DFT results

α-cristobalite SiO2(101) surface with 4.9 single silanol groups per nm², surface O atom (bonded to Si, and to Mg of the adsorbate; accepting an H bond from O; 0.4 Å below the adsorbate-free surface's top heavy atom) beside the adsorbed product of the step O-H* + MgCp2 → O-Mg(C5H5)* + CpH, coverage 0.61 × 10¹⁴ cm⁻² by r²SCAN ΔSCF on r²SCAN+rVV10 geometries (remark: its lab check passed, but had no case like this; the product may have lower forms) -> E_B(O 1s) (adsorbate-free surface E_vac = 0, calibrated to one experimental line) 536.15 eV, E_B(O 1s) − E_B(substrate O 1s) -1.82 eV, ΔBE_initial(O 1s) vs. substrate peak -1.49 eV, O 1s final-state shift vs. the substrate line -0.33 eV